Formula & Space group & Case & Theory & Result \\
\hline
Al5AsSb4 & R3m & +1% biaxial strain in the (0001) plane & PBEsol & strain normal to the (0001) plane -0.560 % \\
TiMo2SiC4 & P3m1 & P3m1 atomic arrangement with 10% mixed pairs & PBEsol & formation energy 0.2 eV per atom \\